DFT results

We ran r2SCAN, static, by perturbation theory on KAlHF3 (space group Cm) and found that its powder average of the second-order non-linear coefficient d at zero frequency is 0.53 pm/V and its largest static nonlinear optical coefficient d for parallel polarisations is 0.96 pm/V. We ran r2SCAN, static, by perturbation theory on GaPO4 (space group I-4) and found that its powder average of the second-order non-linear coefficient d at zero frequency is 1.08 pm/V and its largest static nonlinear optical coefficient d for parallel polarisations is 1.47 pm/V. When Sb2O3 (space group Cmc21) is calculated with r2SCAN, static, by perturbation theory, the powder average of the second-order non-linear coefficient d at zero frequency is 3.02 pm/V and the largest static nonlinear optical coefficient d for parallel polarisations is 5.32 pm/V. When defect chalcopyrite ZnGa2Se4 (space group I-4) is calculated with r2SCAN, static, by perturbation theory, the powder average of the second-order non-linear coefficient d at zero frequency is 29.51 pm/V and the largest static nonlinear optical coefficient d for parallel polarisations is 40.32 pm/V. When Li2HgSiTe4 (space group I-42m) is calculated with r2SCAN, static, by perturbation theory, the powder average of the second-order non-linear coefficient d at zero frequency is 51.42 pm/V and the largest static nonlinear optical coefficient d for parallel polarisations is 70.26 pm/V. We ran r2SCAN, static, by perturbation theory on monoclinic NbMoO5Br (space group Cm, No. 8) and found that its powder average of the second-order non-linear coefficient d at zero frequency is 20.09 pm/V and its largest static nonlinear optical coefficient d for parallel polarisations is 31.00 pm/V. When trigonal Li2B3N3I2 (space group P321, No. 150) is calculated with r2SCAN, static, by perturbation theory, the powder average of the second-order non-linear coefficient d at zero frequency is 3.08 pm/V and the largest static nonlinear optical coefficient d for parallel polarisations is 4.46 pm/V. When monoclinic NaVO2(OH)2 (space group Pc, No. 7) is calculated with r2SCAN, static, by perturbation theory, the powder average of the second-order non-linear coefficient d at zero frequency is 7.96 pm/V and the largest static nonlinear optical coefficient d for parallel polarisations is 15.69 pm/V. We ran r2SCAN, static, by perturbation theory on huntite-type LaSc3(BO3)4 and found that its powder average of the second-order non-linear coefficient d at zero frequency is 1.61 pm/V and its largest static nonlinear optical coefficient d for parallel polarisations is 2.34 pm/V. When rhombohedral LiBi2NbO6 (space group R3, No. 146) is calculated with r2SCAN, static, by perturbation theory, the powder average of the second-order non-linear coefficient d at zero frequency is 8.01 pm/V and the largest static nonlinear optical coefficient d for parallel polarisations is 10.03 pm/V. When hexagonal PbClF (space group P-6m2, No. 187) is calculated with r2SCAN, static, by perturbation theory, the powder average of the second-order non-linear coefficient d at zero frequency is 5.29 pm/V and the largest static nonlinear optical coefficient d for parallel polarisations is 7.66 pm/V. When tetragonal Ag2HgTiS4 (space group I-4, No. 82) is calculated with r2SCAN, static, by perturbation theory, the powder average of the second-order non-linear coefficient d at zero frequency is 85.47 pm/V and the largest static nonlinear optical coefficient d for parallel polarisations is 116.77 pm/V. When monoclinic K2BeTiO4 (space group P2_1, No. 4) is calculated with r2SCAN, static, by perturbation theory, the powder average of the second-order non-linear coefficient d at zero frequency is 3.52 pm/V and the largest static nonlinear optical coefficient d for parallel polarisations is 4.81 pm/V. We ran r2SCAN, static, by perturbation theory on tetragonal ZnAl2Te4 (space group I-4, No. 82) and found that its powder average of the second-order non-linear coefficient d at zero frequency is 34.17 pm/V and its largest static nonlinear optical coefficient d for parallel polarisations is 46.68 pm/V. We ran r2SCAN, static, by perturbation theory on orthorhombic TeSeO4 (space group Ima2, No. 46) and found that its powder average of the second-order non-linear coefficient d at zero frequency is 5.63 pm/V and its largest static nonlinear optical coefficient d for parallel polarisations is 9.96 pm/V. When orthorhombic KSCN (space group Ima2, No. 46) is calculated with r2SCAN, static, by perturbation theory, the powder average of the second-order non-linear coefficient d at zero frequency is 1.58 pm/V and the largest static nonlinear optical coefficient d for parallel polarisations is 2.76 pm/V. When tetragonal BeSO4 (space group I-4, No. 82) is calculated with r2SCAN, static, by perturbation theory, the powder average of the second-order non-linear coefficient d at zero frequency is 0.57 pm/V and the largest static nonlinear optical coefficient d for parallel polarisations is 0.77 pm/V. When cubic Cs2Pb2O3 (space group I2_13, No. 199) is calculated with r2SCAN, static, by perturbation theory, the powder average of the second-order non-linear coefficient d at zero frequency is 1.13 pm/V and the largest static nonlinear optical coefficient d for parallel polarisations is 1.54 pm/V. When orthorhombic BaMgF4 (space group Cmc2_1, No. 36) is calculated with r2SCAN, static, by perturbation theory, the powder average of the second-order non-linear coefficient d at zero frequency is 0.04 pm/V and the largest static nonlinear optical coefficient d for parallel polarisations is 0.08 pm/V. We ran r2SCAN, static, by perturbation theory on orthorhombic Li2CdGeS4 (space group Pmn2_1, No. 31) and found that its powder average of the second-order non-linear coefficient d at zero frequency is 5.34 pm/V and its largest static nonlinear optical coefficient d for parallel polarisations is 10.72 pm/V. When triclinic Li5NbSi2O9 (space group P1, No. 1) is calculated with r2SCAN, static, by perturbation theory, the powder average of the second-order non-linear coefficient d at zero frequency is 0.74 pm/V and the largest static nonlinear optical coefficient d for parallel polarisations is 1.14 pm/V. We ran r2SCAN, static, by perturbation theory on BaPbBr2F2 (space group P4mm) and found that its powder average of the second-order non-linear coefficient d at zero frequency is 3.13 pm/V and its largest static nonlinear optical coefficient d for parallel polarisations is 3.73 pm/V. We ran r2SCAN, static, by perturbation theory on tetragonal ordered In0.25Al0.75As (space group I-42m, No. 121) and found that its powder average of the second-order non-linear coefficient d at zero frequency is 34.13 pm/V and its largest static nonlinear optical coefficient d for parallel polarisations is 46.62 pm/V. We ran r2SCAN, static, by perturbation theory on trigonal K3Nb3O6(BO3)2 (space group P31m, No. 157) and found that its powder average of the second-order non-linear coefficient d at zero frequency is 8.88 pm/V and its largest static nonlinear optical coefficient d for parallel polarisations is 16.77 pm/V. We ran r2SCAN, static, by perturbation theory on cubic NaHfReH6 (space group F-43m, No. 216) and found that its powder average of the second-order non-linear coefficient d at zero frequency is 64.28 pm/V and its largest static nonlinear optical coefficient d for parallel polarisations is 87.83 pm/V.